Calculated properties

Task: estimate the rev-vdW-DF2 result for the reaction Ni(CH3NC(CH3)NCH2)(Me-amd)* → Ni(Me-amd)* + CH3NC(CH3)NCH2* on Ni-terminated δ-Ni2Si(100) (axes b < a < c) (Me-amd: N,N'-dimethylacetamidinate) (remark: this method puts whole depositions too far uphill).
Answer: energy of reaction with all species adsorbed separately -0.28 eV

Task: estimate the B3LYP-D4/C-PCM result for the intermediate in the aqueous cleavage of the Ge-Ge bond of Ge(GeH3)(OH)2-GeH3 (a cluster model of germanium) by water (helped by HF) (3 further explicit waters, etchant at 1 mol/L, direct path with no adduct; at this point: with the bond broken and a new group on the center).
Answer: d(Ge–Ge) for the bond to the leaving group 4.183 angstrom

Task: estimate the r²SCAN+rVV10 result for atomic H adsorbed on β-Si3N4(0001) with 6.0 OH and 6.0 NH per nm² (coverage 0.67 per nm²) (remark: not checked against measurements; the surface is metastable, as it has a lower form).
Answer: E_ads (negative for stable adsorption) -0.12 eV and adsorption energy E_ads, with ½ E(H2) as the adsorbate reference 2.22 eV

Q: What does r²SCAN+rVV10 give for the band of the bend of OH bonded to Hf (one mode per cell) at the reacting site before the step O-H* + MoO2Cl2 → O-MoO2Cl* + HCl on hydroxylated monoclinic HfO2(-111) with terminal and bridging OH densities of 2.3 and 2.3 nm⁻² respectively (in-plane cell area of 1.3 nm²)?
A: The relative weight of the specified vibration in the band is 78 %.

Q: What does DD-r²SCAN give for Ag on Ga's site in β-Ga2O3 in C2/m (in its lowest form at each charge) (remark: not checked against measurements)?
A: The Ω_rel at q = 0 is 6.8 Å^3.

Q: What does r2SCAN give for monoclinic ZrO2 (P21/c) alloyed with Lu and Nb at 12.5% and 12.5% of the metal sites, respectively (zero pressure, one Zr24Lu4Nb4O64 SQS) (remark: not checked against measurements)?
A: The one third of the trace of the optical dielectric tensor is 4.95.

Task: estimate the rev-vdW-DF2//r²SCAN+rVV10 result for the reaction Sc (adatom) + In (top layer) → Sc (top layer) + In (adatom) (incorporation of an adatom) on clean InN(10-10) (1.61 nm² cell) (remark: not checked against measurements).
Answer: incorporation energy E_inc, negative for favourable incorporation -1.71 eV

Task: estimate the HSE06 on r²SCAN geometries result for an In atom (neighbours O at 2.14, 2.17, 2.17, 2.17, 2.23 and 2.27 Å; nearest metal Zn at 3.01 Å; 7.01 Å from the defect) at an O vacancy (charge +1; the missing O was bonded to 1 In, 1 Ga and 1 Zn; nearest metals In at 2.1 Å, Ga at 2.2 Å, Zn at 2.4 Å, Zn at 3.2 Å and Ga at 3.2 Å) in amorphous In-Ga-Zn oxide (In:Ga:Zn = 1:3:6) (remark: not checked against measurements; a learned potential made the glass; it may ionize in a larger cell; this method's Ga and In couplings were 30 to 70% too small in two measured radicals; the isotropic part lacks core polarization; this form is never the stable one in HSE06).
Answer: Fermi contact term for ¹¹⁵In 54.6 MHz, principal value of A(¹¹⁵In) with the smallest magnitude 54.0 MHz, intermediate-magnitude principal value of the ¹¹⁵In hyperfine tensor 54.1 MHz and largest-magnitude eigenvalue of the In-115 hyperfine matrix 55.8 MHz

Q: What does r²SCAN ΔSCF give for the Cu-vacancy pair (Cu(Zn)–V(O)) in wurtzite ZnO in P6_3mc (charge +1, atom: O with 4 Zn at 1.90 to 2.01 Å, 3.2 Å from the defect) (remark: such values missed their lab check)?
A: The O 1s core-level shift relative to the perfect crystal is 0.62 eV, the initial-state contribution to the O 1s core-level shift relative to the perfect crystal is 0.67 eV and the core-hole screening component of the oxygen 1s XPS chemical shift vs. the defect-free crystal is -0.05 eV.

Task: estimate the r²SCAN+rVV10 result for the reaction O-H* + Ru(PhEt)(Et-chd) → O-Ru(PhEt)(Et-chd·H)* (Ru(PhEt)(Et-chd) = (1-ethyl-1,4-cyclohexadiene)(ethylbenzene)ruthenium) at a full inhibitor layer of acetic acid (bound by AcOH + OH* → C2H3O2* + H2O; 3.4 per nm²) on a-SiO2 slab with 4.1 surface OH per nm² (A = 1.45 nm² per cell) (remark: not checked against measurements; a spectator ligand has slipped on or left its metal; one patch of a glass that a learned potential made; the slab has a lower form).
Answer: reaction energy from the separated reactants to the adsorbed products 1.04 eV

Task: estimate the binary-encounter-Bethe (BEB) theory on Hartree-Fock orbitals with an ωB97M-V threshold result for gaseous CuCp(PF3) (name: (cyclopentadienyl)(trifluorophosphine)copper) (remark: not checked against measurements; Hartree-Fock's electronic state may differ from DFT's).
Answer: total EI cross section (10 eV) 0.722 Å², total EI cross section (12 eV) 1.46 Å², total EI cross section (15 eV) 2.59 Å², total EI cross section (20 eV) 4.98 Å², total EI cross section (30 eV) 9.82 Å² and total EI cross section (50 eV) 14.9 Å²

Q: What does HSE06 (partly with r²SCAN force constants) + T-matrix and Boltzmann transport give for substitutional F on the As site (F(As)) in zinc-blende AlAs in F-43m (q = +2, F relaxed off-site, no electron–phonon scattering, defect density 1e20 cm⁻³) (remark: the same calculation in r2SCAN missed its lab check on dopants that give free carriers; the defect's scattering is probably a little low)?
A: The κ_lat at 300 K with the defect modeled as a pure force-constant perturbation is 24.6 W/(m·K).